pristine Rh(111), N atom (bonded to 2 C and Zr) of intact adsorbed Zr(NMe2)4, surface coverage 1.01 nm⁻²; r2SCAN ΔSCF on r2SCAN+rVV10 geometries (remark: not checked against measurements; the hole is probably overscreened in this small cell; a charge-transfer final state, so the main line may lie higher); core-level N 1s binding-energy shift (relative to N bonded to 2 C and Zr in gaseous Zr(NMe2)4, after adding the adsorbate-free surface's work function): 0.14 eV; final-state (screening) part of the N 1s shift (relative to N bonded to 2 C and Zr in gaseous Zr(NMe2)4, after adding the adsorbate-free surface's work function): -1.56 eV
Si DB with N_2O backbonding near the Si$_2$N$_2$O/Si(001) interface, 3.4 Å into the amorphous Si2N2O from interface 2, total charge 0, reaction: Si-H + NH3 → Si-NH2 + H2; RPBE (remark: one path at one site in one model; the bonds that change differ from those named; not checked against measurements); forward barrier: 2.31 eV; reverse barrier: 0.79 eV; reaction energy (final less initial state): 1.51 eV
the gas-phase reaction SiH2(NHtBu)2 → Si(NHtBu)2 + H2; r2SCAN-D4//PBE0-D3(BJ); reaction enthalpy at 298 K: 132.8 kJ/mol
gas-phase dissociative electron attachment e⁻ + ZnCl(hmds) → ZnCl⁻ + hmds, hmds: bis(trimethylsilyl)amido; B2GP-PLYP-D3(BJ)//ωB97X-D3(BJ) (remark: not checked against measurements); thermochemical threshold energy at 0 K: 1.95 eV
2 ML of pseudomorphic Cu on Ir(111); r2SCAN+rVV10 (remark: the added element's arrangement is assumed); d-band centre of top-layer Cu relative to the Fermi level: -2.38 eV
clean GaAs(001) with the c(4×4)β reconstruction, reaction PH2C(CH3)3(g) → PHC(CH3)3* + H* (dissociative adsorption) at the two atoms of one dimer (bare As and bare As), dimer located midway along its block, lateral cell area 1.28 nm²; r2SCAN+rVV10 (remark: not checked against measurements; other bonds change too); reaction energy (from the separated reactants to the product): 0.92 eV
amorphous In-Ga-Zn oxide (In:Ga:Zn = 4:1:1), Ga atom (with a share of the trapped electrons; neighbours O at 1.83, 1.87 and 1.93 Å; nearest metal Zn at 2.74 Å; 1.57 Å from the defect) at an O vacancy (charge 0; the missing O was bonded to 1 In, 1 Ga and 2 Zn; nearest metals Ga at 1.6 Å, In at 1.7 Å, Zn at 2.4 Å, Zn at 2.5 Å and Zn at 3.5 Å); r²SCAN (remark: not checked against measurements; a learned potential made the glass; with the core hole its sign may differ); initial-state Ga 1s binding-energy shift (relative to its element's mean in the defect-free film): 0.17 eV; initial-state Ga 1s binding-energy shift (relative to the same atom without the defect): 0.28 eV
a-HfO$_2$ (6.7 OH/nm²) after the reaction O-H* + Ru(EtCp)2 → O-Ru(EtCp)* + EtCpH, reaction Ru(EtCp)* + H2 → RuH* + EtCpH, cell footprint 1.19 nm²; ωB97M-V//r2SCAN+rVV10 (remark: not checked against measurements; one patch of a glass that a learned potential made; other bonds change too); reaction energy (from the separated reactants to the separated products): 2.69 eV
Ta⁺ production in the gas phase through e⁻ + TaS → Ta⁺ + S + 2e⁻; B2GP-PLYP-D3(BJ)//ωB97X-D3(BJ) (remark: not checked against measurements; a ground state's spin is unsure; an atom's spin-orbit lowering may be too small); thermochemical threshold energy at 0 K: 13.18 eV
the gas-phase dissociative ionization e⁻ + ZnMe(CF3) → ZnMe⁺ + CF3 + 2 e⁻; PBE0-D3(BJ)//ωB97X-D3(BJ) (remark: not checked against measurements); thermochemical threshold energy at 0 K: 10.33 eV
O* on Al-terminated Al$_3$Ti(110), oxygen coverage of 1.4 nm⁻², most stable position; rev-vdW-DF2; vibrational frequency of O in the fixed host (lowest of three modes): 276 cm⁻¹; vibrational frequency of O in the fixed host (middle of three modes): 422 cm⁻¹; vibrational frequency of O in the fixed host (highest of three modes): 581 cm⁻¹
amorphous In-Ga-Zn-O (In:Ga:Zn = 3:2:1), In atom (with a share of the trapped electrons; neighbours O at 2.27, 2.28, 2.51 and 2.64 Å; nearest metal In at 2.96 Å; 1.62 Å from the defect) at an O vacancy (charge 0; the missing O was bonded to 2 In and 1 Zn; nearest metals In at 1.6 Å, In at 2.3 Å, Ga at 2.8 Å, Zn at 2.9 Å and Ga at 3.4 Å); r2SCAN ΔSCF (remark: not checked against measurements; a learned potential made the glass); core-level In 3d binding-energy shift (relative to its element's mean in the defect-free film): 0.22 eV
rutile TiO$_2$ with 3.5 substitutions per nm² (2 Cl for one O) on its originally clean (110) facet, removal of one surface atom as TiCl4(g), simulation cell with a 1.15 nm² cross-section parallel to the surface; HSE06//r2SCAN+rVV10 (remark: not checked against measurements; an upper bound; sensitive to the slab's thickness); removal energy (at the easiest site found, with any ligands taken from the surface): 1.72 eV
polar Pca2₁ phase of Hf$_{0.5}$Zr$_{0.5}$O$_2$ with 12.5 cat.% La and F on 6.25% of anion sites, stress-free, one Hf$_{14}$Zr$_{14}$La$_4$O$_{60}$F$_4$ SQS, homogeneous ferroelectric reversal, oxygen shifting across the cation planes via the Pbcm phase; LDA (remark: the same calculation in r2SCAN+rVV10 missed its lab check; real films switch at far lower fields); intrinsic coercive field from the path's steepest slope (forward): 17.3 MV/cm; intrinsic coercive field from the path's steepest slope (backward): 15.2 MV/cm
a (001) superlattice of rock-salt MgO and BeO, 4 and 2 cation planes in turn, stress-free, space group Pmn21; r2SCAN+rVV10 (remark: not checked against measurements; the rock-salt cell is probably only metastable); share of O in the valence band edge: 0.97; share of O in the conduction band edge: 0.53; share of Mg in the conduction band edge: 0.41; share of Be in the conduction band edge: 0.06
diamond cubic Si, substitutional manganese atom (Mn$_{Si}$), minimum-energy configuration at every charge state; r²SCAN; transition level above valence band (0/-1): 0.52 eV; pressure coefficient of the transition level's height above the valence band (0/-1): 4 meV/GPa; pressure coefficient of the transition level's depth below the conduction band (0/-1): -22 meV/GPa; vs lab value: Si (Fd-3m): defect level below the conduction band = 0.43 eV (for Mn, acceptor, substitutional Mn)
antiparallel SnS$_2$/ZrS$_2$ heterobilayer with AbC BaC stacking (SnS$_2$ on top), stacking sequence read from the bottom up, capital letters denote anions, lattice-matched by strain; rev-vdW-DF2 (remark: not checked against measurements); computed band gap: 1.05 eV
wurtzite ZnO with 33.3% Mg on the cation sublattice, (0001) epitaxial film, 0% biaxial strain, alloy modeled by one Zn$_{32}$Mg$_{16}$O$_{48}$ SQS; r2SCAN+rVV10; mean Bader charge of Zn: 1.28 e; mean Bader charge of Mg: 1.73 e; mean Bader charge of O: -1.43 e
Ta(N(CH3)2)5(NH2) adsorbed on N-terminated ε-TaN(10-11); r2SCAN+rVV10//rev-vdW-DF2 (remark: the same calculation in rev-vdW-DF2 missed its lab check; some starts fell apart, so it may be short-lived); formation energy (against Ta(s), CH4(g), NH3(g) and H2(g)): 5.72 eV
the gas-phase dissociation NiCp(OH) → Ni(OH) + Cp; PBE0-D3(BJ)//ωB97X-D3(BJ) (remark: not checked against measurements); bond dissociation energy at 0 K: 3.48 eV
aqueous-phase attack of the H$_2$F$_3$⁻ ion that cleaves the Si–N bond of Si(NH$_2$)$_3$-NHSiH$_3$ (a cluster representing silicon nitride), extra explicit waters: 3, etchant: 1 M, mechanism: associative; LC-ωPBE-D3(BJ)/SMD//B3LYP-D4 (remark: this method missed its lab check; probably overstates the barrier, as another protonated group would leave first; ωB97M-V's Si-N barriers are far below those from measured etch rates); Gibbs energy barrier at 25 °C (largest rise from the reactants or any minimum reached first): 39.3 kJ/mol; log10 of the Eyring rate per bond in s⁻¹ (25 °C, 1 mol/L of etchant): 5.9
oxidation of the Si-Si bond in the silicon cluster model SiH$_2$(OH)-SiH$_3$ by H$_2$O$_2$ in aqueous solution, stepwise oxidation mechanism, 3 additional explicit waters, etchant concentration 1 mol/L; ωB97M-V/C-PCM//B3LYP-D4 (remark: this method missed its lab check); Gibbs energy of the reactant complex relative to the separated reactants (25 °C): 23.4 kJ/mol; Gibbs energy of the first transition state relative to the separated reactants (Si-O forms and 2 H transfers, 25 °C): 81.2 kJ/mol; Gibbs energy of the first intermediate relative to the separated reactants (adduct, 25 °C): 78.0 kJ/mol; Gibbs energy of the second transition state relative to the separated reactants (2 H transfers, 25 °C): 80.8 kJ/mol; Gibbs energy of the second intermediate relative to the separated reactants (adduct, 25 °C): 32.7 kJ/mol; Gibbs energy of the third transition state relative to the separated reactants (Si-O forms, Si-Si breaks, O-O breaks and H transfer, 25 °C): 86.1 kJ/mol
gas-phase ligand-exchange reaction ZrCl$_4$ + SiH(CH$_3$)$_3$ → ZrHCl$_3$ + SiCl(CH$_3$)$_3$; PW6B95-D3(BJ)//ωB97X-D3(BJ) (remark: not checked against measurements); reaction enthalpy at 298 K: 87.5 kJ/mol
reaction Mo((CH3)3CN)2(N(CH3)2)2(g) + 8 H2O(g) → Mo(s) + 2 CH3C(CH2)CH3(g) + 4 CO2(g) + 15 H2(g) + 2 N2(g); optB88-vdW//rev-vdW-DF2 (remark: this method missed its lab check, putting depositions too far uphill); electronic reaction energy: 6.99 eV; reaction free energy with each gas at 1 bar (200 °C): -4.23 eV; reaction free energy with each gas at 1 bar (300 °C): -5.94 eV; reaction free energy with each gas at 1 bar (400 °C): -7.68 eV
isolated system of one neutral bromine atom and one neutral tungsten atom, lowest-energy state found, with respect to the isolated atoms; scalar-relativistic CCSD(T) (remark: not checked against measurements; lacks spin-orbit coupling, which matters here); interaction energy (1.1 Å apart): 133.5 eV; interaction energy (1.2 Å apart): 86.79 eV; interaction energy (1.3 Å apart): 55.45 eV; interaction energy (1.4 Å apart): 35.15 eV; interaction energy (1.5 Å apart): 21.84 eV; interaction energy (1.6 Å apart): 12.79 eV
initially clean α-Al$_2$O$_3$(0001) surface with 2.9 O atoms per nm² each replaced by 2 Br, reaction O(surface) + 2 HBr(g) → 2 Br(surface) + H2O(g), simulation cell with a 1.37 nm² cross-section parallel to the surface; rev-vdW-DF2//r2SCAN+rVV10 (remark: not checked against measurements; a rebuilt layer, which a real surface needn't reach); mean reaction energy (from zero up to this coverage): -1.54 eV; mean reaction energy (from 0.7 per nm² up to this coverage): -1.50 eV
(0001) surface of β-Si$_3$N$_4$ terminated by NH$_2$ (6.0 nm⁻²) and NH (6.0 nm⁻²), etch step (*N)2(*NH)SiF + HF(g) → (*N)2SiF2···*NH2 (HF adding across the Si-N back bond (to *NH); biaxially strained by -4%), computational cell spanning 1.38 nm² in the surface plane; RPBE//r2SCAN+rVV10 (remark: r2SCAN+rVV10 missed its lab check on barriers; a lower path may exist); activation barrier (from the adsorbed state): 1.67 eV; transition-state energy (relative to the separated reactants): 1.45 eV; reverse barrier: 0.59 eV
reduced-density amorphous InGaZnO$_4$ (ρ = 4.75 g cm⁻³), In atom (with a share of the trapped electrons; neighbours O at 2.11, 2.18, 2.19 and 2.39 Å; nearest metal In at 2.72 Å; 3.56 Å from the defect) at interstitial H (charge -1; as a hydroxyl; nearest metals Ga at 2.4 Å, Zn at 2.6 Å, In at 2.8 Å, Zn at 3.3 Å and Zn at 3.4 Å); HSE06 ΔSCF on r2SCAN geometries (remark: not checked against measurements; a learned potential made the glass; metals trap two of the electrons, and in HSE06 such forms are almost never as stable as charge +1; includes a lasting rearrangement of the glass; without the cell's charged background, about 0.2 eV higher per unit of positive charge); core-level In 3d binding-energy shift (relative to its element's mean in the defect-free film): -0.60 eV
gas-phase reaction Zr(tBu)(OMe)3 → Zr(OMe)3 + tBu; a collision-limit estimate on ωB97M-V//PBE0-D3(BJ) (remark: not checked against measurements); log10 of an upper bound on the high-pressure rate constant in s⁻¹ (200 °C): -7.1; log10 of an upper bound on the high-pressure rate constant in s⁻¹ (300 °C): -2.3; log10 of an upper bound on the high-pressure rate constant in s⁻¹ (400 °C): 1.1
the gas-phase dissociation RuH2F⁺ (rearranged) → RuHF⁺ + H; ωB97M-V//ωB97X-D3(BJ) (remark: not checked against measurements); dissociation energy at 0 K: 2.99 eV
gas-phase dissociation GeCl2(NEtMe) → GeCl(NEtMe) + Cl; PBE0-D3(BJ)//ωB97X-D3(BJ) (remark: not checked against measurements); bond dissociation energy at 0 K: 2.11 eV
bare W(110) surface, Mo(CO)6 adsorbed on a full inhibitor layer of butanal (bound by butanal → C4H7O* + ½ H2; 4.0 per nm²), less one molecule per cell,, cell footprint 1.48 nm²; transition-state theory on r2SCAN+rVV10 (remark: not checked against measurements; with estimated vibrations); Arrhenius activation energy of molecular desorption (250 °C): 0.86 eV; log10 of the prefactor of molecular desorption in s⁻¹ (250 °C): 19.5; log10 of the rate constant of molecular desorption in s⁻¹ (150 °C): 9.3; log10 of the rate constant of molecular desorption in s⁻¹ (250 °C): 11.3; log10 of the rate constant of molecular desorption in s⁻¹ (350 °C): 12.6